formula; space group; case; theory; remark; result
HfZrTiSe6; P312, no. 149; -; r²SCAN; -; calculated smallest valence-to-conduction band gap at the same k-point 0.877 eV
Pb2SnS2Te; P-3m1, no. 164; -; PET-OMAD-S (machine-learned potential); -; bulk modulus 51 GPa
bismuth oxytelluride; I4/mmm, no. 139; -; LDA; -; density of electronic states g(E) within roughly 0.2 eV on either side of the Fermi level 0.065 states/eV per atom
MoVTe4; P-3m1, no. 164; -1% biaxial strain in the (0001) plane; SCAN+rVV10; -; net spin moment 0.17 Bohr magnetons per atom
VSnSe2Te2; P2/m, no. 10; -; HSE06+D3(BJ); not the ground state; calculated E_gap 0.00 eV
Pt2RhAl3; P4/mmm, no. 123; -; GGA-PBEsol; -; atomic volume 13.9 Å³/atom
Hf4MgGaN2; P-6m2, no. 187; -; PET-OMat-S (machine-learned potential); -; bulk modulus 124 GPa
Ti2Co3Al; P4/mmm, no. 123; -2.25% biaxial strain in the (001) plane; HSE12s; doubtful; net spin moment 0.46 Bohr magnetons per atom
Ba2BiVN4; P4mm, no. 99; -; PET-MAD-S 1.6 (machine-learned potential); -; bulk modulus 90 GPa
Al3HfRh8; P3m1, no. 156; -; MACE-MPA-0 (machine-learned potential); -; atomic volume 15.5 Å³/atom
Mg2Sc2Li; I4/mmm, no. 139; +3% biaxial strain in the (100) plane; LAK; -; calculated E_gap 0.00 eV
HfTiCoSi2; I-4m2, no. 119; -; MACE-MPA-0 (machine-learned potential); -; atomic volume 15.7 Å³/atom